Li4Au2GaPb in R3m; PBEsol+D3(BJ); mean density of states in a window of roughly ±0.2 eV centred on EF: 0.290 states/eV per atom
TaMoSe4 in P-6m2; optB88-vdW; mean density of states in a window of roughly ±0.2 eV centred on EF: 0.438 states/eV per atom
TiNbCAl in R3m, no. 160; GGA-PBE; mean density of states in a window of roughly ±0.2 eV centred on EF: 0.309 states/eV per atom; Fermi-surface average of vF: 3.196 10⁵ m/s
W2O3S3 in Cmmm, no. 65; GGA-PBE (remark: doubtful: the average over energy may be far from the value at the Fermi level itself, and can even change the other way); mean density of states in a window of roughly ±0.2 eV centred on EF: 0.288 states/eV per atom